{"formula": "stannite CZGS", "sg": "I-42m", "case": "+1% uniaxial strain along [001]", "xc": "PET-OMat-S (machine-learned potential)", "strain energy per atom [meV per atom]": 0.360, "uniaxial stress (tension positive) [GPa]": 0.609}
{"formula": "Al2As2GaP", "sg": "Imm2", "case": "+2.25% shear strain between [100] and [001]", "xc": "GFN1-xTB (tight binding)", "strain energy per atom [meV per atom]": 1.478, "shear stress σs [GPa]": 0.950}
{"formula": "InMg2MoO6", "sg": "R3", "case": "-1% biaxial strain in the (0001) plane", "xc": "MACE-MPA-0 (machine-learned potential)", "strain energy per atom [meV per atom]": 2.018, "average in-plane normal stress (+ tensile, − compressive) [GPa]": -2.805}
{"formula": "Co6PtNi", "sg": "C2/m", "case": "-1.2% uniaxial strain along [100]", "xc": "EAM (force field)", "strain energy per atom [meV per atom]": 0.615, "uniaxial stress (tension positive) [GPa]": -1.422}
{"formula": "Al2MoTi3", "sg": "P-3m1", "case": "+1.5% uniaxial strain along [0001], other dimensions held", "xc": "r²SCAN", "strain energy per atom [meV per atom]": 2.660, "uniaxial stress (tension positive) [GPa]": 4.028}
{"formula": "MoSe6W2", "sg": "P-6m2", "case": "-1.5% biaxial strain in the (0001) plane", "xc": "rev-vdW-DF2", "strain energy per atom [meV per atom]": 6.770, "average in-plane normal stress (+ tensile, − compressive) [GPa]": -3.402}
{"formula": "La4FeCuCo2Ge8", "sg": "Cm", "case": "-4.5% biaxial strain in the (001) plane", "xc": "PET-OMAD-S (machine-learned potential)", "strain energy per atom [meV per atom]": 32.12, "average in-plane normal stress (+ tensile, − compressive) [GPa]": -6.303}
{"formula": "Mo2S4V", "sg": "C2/m", "case": "+1.2% uniaxial strain along [001]", "xc": "SevenNet-l3i5 (machine-learned potential)", "strain energy per atom [meV per atom]": 0.931, "uniaxial stress (tension positive) [GPa]": 1.544}
{"formula": "Hg2P4Sr3", "sg": "C2/m", "case": "+2% biaxial strain in the (010) plane", "xc": "PBEsol", "strain energy per atom [meV per atom]": 5.807, "average in-plane normal stress (+ tensile, − compressive) [GPa]": 1.950}
{"formula": "AlCu3Pt4", "sg": "I4/mmm", "case": "-2% biaxial strain in the (001) plane", "xc": "EAM (force field)", "remark": "doubtful: it relaxed to a cell whose proportions differ from the given one's by over 8%", "strain energy per atom [meV per atom]": 5.418, "average in-plane normal stress (+ tensile, − compressive) [GPa]": -3.335}
{"formula": "vanadium monotelluride", "sg": "Cmcm", "case": "+1% biaxial strain in the (001) plane", "xc": "MACE-MPA-0+D3(BJ) (machine-learned potential)", "strain energy per atom [meV per atom]": 1.440, "average in-plane normal stress (+ tensile, − compressive) [GPa]": 1.147}
{"formula": "CoNiSb4V2", "sg": "P-3m1", "case": "-0.75% biaxial strain in the (0001) plane", "xc": "PET-OMAD-S (machine-learned potential)", "strain energy per atom [meV per atom]": 0.909, "average in-plane normal stress (+ tensile, − compressive) [GPa]": -1.082}
{"formula": "h-boron nitride", "sg": "P6_3/mmc", "case": "+0.5% uniaxial strain along [1-100]", "xc": "r2SCAN+rVV10", "strain energy per atom [meV per atom]": 0.553, "uniaxial stress (tension positive) [GPa]": 4.367}
{"formula": "Br5Li2Ni", "sg": "Cm", "case": "+1.6% biaxial strain in the (010) plane", "xc": "PET-OMat-S (machine-learned potential)", "strain energy per atom [meV per atom]": 0.704, "average in-plane normal stress (+ tensile, − compressive) [GPa]": 0.249}
{"formula": "As5Ga6P", "sg": "Cm", "case": "-3% biaxial strain in the (010) plane", "xc": "r²SCAN", "strain energy per atom [meV per atom]": 22.32, "average in-plane normal stress (+ tensile, − compressive) [GPa]": -5.388}
{"formula": "CsH3Sr", "sg": "Pm-3m", "case": "+2% uniaxial strain along [001]", "xc": "PET-OMat-S (machine-learned potential)", "strain energy per atom [meV per atom]": 1.166, "uniaxial stress (tension positive) [GPa]": 0.773}
{"formula": "Ta7W", "sg": "Cmmm", "case": "-2% uniaxial strain along [100]", "xc": "EAM (force field)", "strain energy per atom [meV per atom]": 3.283, "uniaxial stress (tension positive) [GPa]": -2.903}
{"formula": "CN4Si2", "sg": "Aea2", "case": "-0.5% uniaxial strain along [010]", "xc": "r²SCAN", "strain energy per atom [meV per atom]": 0.397, "uniaxial stress (tension positive) [GPa]": -1.915}
{"formula": "Ca2CuGe2", "sg": "C2/m", "case": "+1% uniaxial strain along [100]", "xc": "PET-OMat-S (machine-learned potential)", "strain energy per atom [meV per atom]": 0.523, "uniaxial stress (tension positive) [GPa]": 0.772}
{"formula": "PbSSe3Zn3", "sg": "Pmm2", "case": "+0.5% uniaxial strain along [010]", "xc": "r²SCAN", "strain energy per atom [meV per atom]": 0.052, "uniaxial stress (tension positive) [GPa]": 0.112}
{"formula": "TiSnPtS6", "sg": "R3", "case": "+2% biaxial strain in the (0001) plane, other dimensions held", "xc": "LDA", "remark": "doubtful: it relaxed to a cell whose proportions differ from the given one's by over 8%", "strain energy per atom [meV per atom]": 8.140, "average in-plane normal stress (+ tensile, − compressive) [GPa]": 3.042}
{"formula": "eta-AuSn4", "sg": "Ccce", "case": "+1% uniaxial strain along [010]", "xc": "PBEsol", "remark": "doubtful", "strain energy per atom [meV per atom]": 0.252}
{"formula": "BaBi2Zn2", "sg": "I4/mmm", "case": "+1.5% uniaxial strain along [110]", "xc": "PBEsol", "remark": "doubtful: the k-mesh, or the interpolation on it, may be too coarse", "strain energy per atom [meV per atom]": 0.086, "uniaxial stress (tension positive) [GPa]": 0.160}
{"formula": "Al5Cu4Rh", "sg": "C2/m", "case": "+1.5% biaxial strain in the (010) plane", "xc": "PET-OMAD-S (machine-learned potential)", "strain energy per atom [meV per atom]": 4.456, "average in-plane normal stress (+ tensile, − compressive) [GPa]": 3.334}
{"formula": "MgZn3STe3", "sg": "Amm2", "case": "-2% uniaxial strain along [100]", "xc": "PET-OMat-S (machine-learned potential)", "strain energy per atom [meV per atom]": 1.865, "uniaxial stress (tension positive) [GPa]": -1.069}
{"formula": "Nb2MnIn", "sg": "P4/mmm", "case": "-1% biaxial strain in the (001) plane", "xc": "MACE-MPA-0 (machine-learned potential)", "strain energy per atom [meV per atom]": 2.570, "average in-plane normal stress (+ tensile, − compressive) [GPa]": -2.412}
{"formula": "MgPbSSe", "sg": "R3m", "case": "-1.2% uniaxial strain along [0001]", "xc": "LDA", "strain energy per atom [meV per atom]": 0.773, "uniaxial stress (tension positive) [GPa]": -0.913}
{"formula": "As2Ga5Sb3", "sg": "I-4m2", "case": "+1.6% uniaxial strain along [110]", "xc": "PBEsol", "strain energy per atom [meV per atom]": 1.267, "uniaxial stress (tension positive) [GPa]": 1.058}
{"formula": "AgMnS4Ti", "sg": "Imma", "case": "-3% biaxial strain in the (001) plane", "xc": "MACE-MPA-0 (machine-learned potential)", "strain energy per atom [meV per atom]": 6.817, "average in-plane normal stress (+ tensile, − compressive) [GPa]": -1.842}
{"formula": "strontium pyroniobate", "sg": "Cmc2_1", "case": "-3% biaxial strain in the (001) plane", "xc": "r²SCAN", "strain energy per atom [meV per atom]": 15.33, "average in-plane normal stress (+ tensile, − compressive) [GPa]": -5.559}
{"formula": "Au3Y4Zn", "sg": "P4/mmm", "case": "-3% biaxial strain in the (001) plane", "xc": "PBEsol", "remark": "doubtful", "strain energy per atom [meV per atom]": 14.54}
{"formula": "Sn2SeTe", "case": "sheet, +2.4% biaxial strain in its plane", "xc": "PET-OMat-S (machine-learned potential)", "strain energy per atom [meV per atom]": 7.861, "avg. in-plane σ2D (tension > 0) [N/m]": 1.962}